Ruddlesden-Popper Sr$_{2}$CoO$_{4}$
functional: r²SCAN+U
magnetic moment at the Co site: 2.51 μB